Compound; Space group; Functional; Result
CaMgZn2O4; I-42m; r2SCAN; "mean Bader effective charge QB of Ca 1.54 e; mean Bader effective charge QB of Mg 1.73 e; mean Bader effective charge QB of Zn 1.23 e; mean Bader effective charge QB of O -1.43 e"
C4H8Br4O2Sn; Pbcn; r²SCAN+rVV10; "zz component of the Sn electric-field-gradient tensor in its principal axis system -9.84 ×10²¹ V/m²; EFG asymmetry parameter η at the Sn site 0.75; zz component of the O electric-field-gradient tensor in its principal axis system -20.3 ×10²¹ V/m²; EFG asymmetry parameter η at the O site 0.49; O NQCC (absolute value) 12.5 MHz; highest pure quadrupole resonance frequency of oxygen 3.61 MHz"